Crystal  Symmetry  Functional  Result
BaRuO₅  R3̄c  r2SCAN meta-GGA  electron density of states mass 4.4 m_e; effective density of conduction states at 300 K 2.3e+20 per cm³; distance to the next conduction band 0.00 eV; hole mass 4.1 m_e; hole density of states mass 12 m_e; effective density of valence states at 300 K 9.9e+20 per cm³
MoBr₃  P6₃/mcm  r2SCAN+U+rVV10  electron density of states mass 6.2 m_e; effective density of conduction states at 300 K 3.9e+20 per cm³; distance to the next conduction band of its spin 0.00 eV; hole mass 3.6 m_e; hole density of states mass 4.9 m_e; effective density of valence states at 300 K 2.8e+20 per cm³
CsKHgO2  I4mm  r2SCAN meta-GGA  electron density of states mass 3.2 m_e; effective density of conduction states at 300 K 1.5e+20 per cm³; distance to the next conduction band 1.57 eV; hole mass 1.9 m_e; hole density of states mass 4.8 m_e; effective density of valence states at 300 K 2.6e+20 per cm³
CmMnPO  P4/nmm  r2SCAN meta-GGA  electron density of states mass 4.7 m_e; effective density of conduction states at 300 K 2.5e+20 per cm³; distance to the next conduction band of its spin 0.04 eV; hole mass 0.80 m_e; hole density of states mass 2.0 m_e; effective density of valence states at 300 K 6.9e+19 per cm³
BaAs  C2/m  r2SCAN+rVV10  electron density of states mass 1.3 m_e; effective density of conduction states at 300 K 3.8e+19 per cm³; distance to the next conduction band 0.31 eV; hole mass 0.28 m_e; hole density of states mass 0.36 m_e; effective density of valence states at 300 K 5.4e+18 per cm³
CsIrNbO₆  Imma  r2SCAN meta-GGA  electron density of states mass 2.2 m_e; effective density of conduction states at 300 K 8.2e+19 per cm³; distance to the next conduction band of its spin 0.33 eV; hole mass 6.0 m_e; hole density of states mass 5.9 m_e; effective density of valence states at 300 K 3.6e+20 per cm³
Ba₂RuO₃  Immm  r2SCAN meta-GGA  electron density of states mass 2.6 m_e; effective density of conduction states at 300 K 1e+20 per cm³; distance to the next conduction band of its spin 0.57 eV; hole mass 3.1 m_e; hole density of states mass 3.1 m_e; effective density of valence states at 300 K 1.4e+20 per cm³
CsRbHg2F8  I-4  r2SCAN meta-GGA  electron density of states mass 14 m_e; effective density of conduction states at 300 K 1.3e+21 per cm³; distance to the next conduction band of its spin 0.14 eV; hole mass 11 m_e; hole density of states mass 19 m_e; effective density of valence states at 300 K 2e+21 per cm³